Calculated properties

crystal; system; method; remark; result
free-standing Hf0.5Zr0.5O2 slab (parent phase: monoclinic P21/c, orientation: (111), cation layers: 3); layered order with Hf and Zr each on every other plane, no surface passivation; HSE06 on r²SCAN+rVV10 geometries; "not checked against measurements; the k-mesh can miss a band edge"; electron affinity (from the bulk band edge, mean of both faces) 2.63 eV
(10-10) slab in vacuum with 6 cation layers cleaved from bulk wurtzite AlN (space group P6_3mc); 2×1 slab, coverage of 2 HCl per 31 Å² on each face; r²SCAN+rVV10; "not checked against measurements; sensitive to the arrangement of H; the k-mesh can miss a band edge"; electron affinity (from the bulk band edge, mean of both faces) 3.51 eV
free-standing ZrO2 slab (parent phase: tetragonal P42/nmc, orientation: (110), cation layers: 6); planes indexed using lattice constants 3.6, 3.6, 5.2 Å, after adsorption of 1 NH3 on each face of the 26 Å² cell; r²SCAN+rVV10; "not checked against measurements; it may have no barrier to the lower form; sensitive to the arrangement of H; only metastable; the k-mesh can miss a band edge"; "electron affinity (from the bulk band edge, face with the higher vacuum level) 2.14 eV; electron affinity (from the bulk band edge, face with the lower vacuum level) 2.09 eV"
a free-standing (112) film of 6 cation layers cut from anatase (I41/amd) TiO2; with 1 × (O added as a peroxide) on each face per 29 Å² cell; one-shot HSE06 on r²SCAN+rVV10 orbitals and geometries; "not checked against measurements; one-shot gaps come out too wide in this compound; the k-mesh can miss a band edge"; "electron affinity (mean of both faces) 4.67 eV; calculated band gap (counting any surface states) 4.16 eV"